[r²SCAN] Ac3SiN4F (I4/mcm): formation energy = -1.9 eV/atom
[r²SCAN] AuGaO2 (R-3m): formation energy = -1.3 eV/atom
[r2SCANh] BaZn7Sc16O32 (P-43m): formation energy = -3.3 eV/atom
[r²SCAN] In2Zr6P3S6 (R32): formation energy = -1.4 eV/atom
[PBE0] Sr16AlHf7O32 (Pm): formation energy = -3.2 eV/atom
[r2SCAN+rVV10] CsLi3MgTe3 (Cmme): formation energy = -1.2 eV/atom
[HSE] Y2(CN2)3 (C2/m): formation energy = -0.8 eV/atom
[GGA-PBEsol] Ba3Mg2Ir4 (Amm2): formation energy = -0.1 eV/atom
[r²SCAN] AgPt3F16 (P-1): formation energy = -1.4 eV/atom
[GGA-PBEsol] In12Sn5Te12 (I-43m): formation energy = -0.2 eV/atom
[r²SCAN] Ti30WMo6N39 (C2/m): formation energy = -1.6 eV/atom
[r²SCAN] Mg7Al22O40 (C2): formation energy = -3.2 eV/atom
[r²SCAN] Ta2Nb3Ni17TlSb2 (P4/mmm): formation energy = -0.2 eV/atom
[r²SCAN] Na4Sn2Si3O12 (R-3c): formation energy = -2.4 eV/atom
[rev-vdW-DF2] Zr2TeI2 (P6_3/mmc): formation energy = -0.9 eV/atom
[r2SCAN+rVV10] Cs4HfO4 (Ibam): formation energy = -2.2 eV/atom